Computed values

La₅FeAg₂, film, in (010) orientation,, with a thickness of about 12 Å, orientation given in the ordered crystal's own axes / HSE06 / work function: 3.00 eV
HfAg₄Zn₅(110) slab in P4/mmm, film 4.3 angstroms in thickness / r2SCAN+D3(BJ)-ATM / work function: 4.25 eV
Na₆OTe₂(101̄0) slab in P3̄m1, film 5.9 angstroms in thickness / HSE12s / calculated smallest direct gap: 1.520 eV
Zr₃Se, film, in (110) orientation,, ~8 Å thick, outermost Zr replaced by Sn / r2SCAN / calculated band gap: 0.00 eV
ZnSnSi₂O₇ in C2/c, Cd substituting for Zn (CdZn), sublattice concentration 1/4 / sX-LDA / calculated widest gap near the Fermi level: 4.607 eV / calculated gap between filled and empty levels: 4.607 eV
Hf₂TaNi(110) slab in P4/mmm, film 8.8 angstroms in thickness / PBEsol / density of states within about 0.2 eV of the Fermi level: 1.189 states/eV per atom
W₃MoS₆Te₂ in P6̄m2 / HSE06 / calculated gap between filled and empty levels: 0.065 eV
LaNiIn(101̄0) slab in P6̄2m, film 19.2 angstroms in thickness / HSE06 / calculated band gap: 0.00 eV